Calculated properties

Within r2SCAN+rVV10, C17H18N2OS (space group P-1) is found to have an energy above the convex hull of 147 meV per atom, a cohesive energy (E_coh) of 4.94 eV/atom and a crystal density of 1.32 g/cm^3.